DFT results

r²SCAN+rVV10 gives an O atom (in C3H9O3Si; bonded to C and Si; accepting an H bond from O; one of 3 alike) of the adsorbed product of the step O-H* + SiPh(OMe)3 → O-Si(OMe)3* + C6H6 on α-cristobalite SiO2(101) with 4.9 single silanols per nm² (coverage 0.61 per nm²) (remark: the product may have lower forms) an oxygen–carbon bond length of 1.44 Å, an oxygen–silicon bond length of 1.62 Å, an acceptor···H separation in the H bond accepted from O–H of 1.87 Å and a z coordinate relative to the highest non-hydrogen atom of the slab without adsorbate of 1.4 Å.